Simulation summary

reaction SOCl2(g) + e⁻ → SOCl⁺(g) + Cl(g) + 2e⁻
functional: B2GP-PLYP-D3(BJ)//ωB97X-D3(BJ)
remark: not checked against measurements
thermochemical onset at 0 K: 11.60 eV

electron-impact dissociative attachment of SiF(NH2)2 gas forming Si(NH2)2 and F⁻
functional: B2GP-PLYP-D3(BJ)//ωB97X-D3(BJ)
remark: not checked against measurements
thermochemical onset at 0 K: 1.20 eV

e + Co(SiCl3)(CO)3 → CO + Co(SiCl3)(CO)2+ + 2e (dissociative ionization, gas phase)
functional: r2SCAN-D4//ωB97X-D3(BJ)
remark: not checked against measurements; the double hybrid and the other functionals disagree
thermochemical onset at 0 K: 9.27 eV

gas-phase dissociative ionization e⁻ + BCl(OtBu) → B(OtBu)⁺ (as loosely held pieces) + Cl + 2 e⁻
functional: ωB97M-V//ωB97X-D3(BJ)
remark: not checked against measurements
thermochemical onset at 0 K: 11.25 eV

electron-impact dissociative attachment of CH2BrI gas forming CHBrI and H⁻
functional: B2GP-PLYP-D3(BJ)//ωB97X-D3(BJ)
remark: not checked against measurements
thermochemical onset at 0 K: 3.52 eV

H atom elimination from AlH(SH) upon gas-phase electron capture to leave the Al(SH)⁻ anion
functional: PBE0-D3(BJ)//ωB97X-D3(BJ)
remark: not checked against measurements
thermochemical onset at 0 K: 1.39 eV

the gas-phase dissociative ionization e⁻ + MoO2ClI → MoOClI⁺ + O + 2 e⁻
functional: PBE0-D3(BJ)//ωB97X-D3(BJ)
remark: not checked against measurements
thermochemical onset at 0 K: 14.70 eV

the gas-phase dissociative electron attachment e⁻ + GaMe(vinyl) → Ga(vinyl)⁻ + CH3
functional: CCSD(T)//ωB97X-D3(BJ)
remark: not checked against measurements
thermochemical onset at 0 K: 1.29 eV

gas-phase dissociative ionization e⁻ + EtCp → C7H8⁺ (SMILES CCC1=CC=C[C]1) + H + 2 e⁻, parent molecule: ethylcyclopentadienyl radical
functional: ωB97M-V//ωB97X-D3(BJ)
remark: not checked against measurements; a ground state's spin is unsure
thermochemical onset at 0 K: 12.95 eV

reaction BCl2(PH3)(g) + e⁻ → BCl(PH3)⁺(g) + Cl(g) + 2e⁻
functional: r2SCAN-D4//ωB97X-D3(BJ)
remark: not checked against measurements
thermochemical onset at 0 K: 11.36 eV

gas-phase dissociative electron attachment e⁻ + SiF3(hfac) → SiF2(hfac) + F⁻, hfac: hexafluoroacetylacetonato
functional: B2GP-PLYP-D3(BJ)//ωB97X-D3(BJ)
remark: not checked against measurements
thermochemical onset at 0 K: 1.14 eV

gas-phase dissociative electron attachment e⁻ + MoCp(OMe)2 → MoCp(OMe) + OCH3⁻
functional: r2SCAN-D4//ωB97X-D3(BJ)
remark: not checked against measurements
thermochemical onset at 0 K: 1.80 eV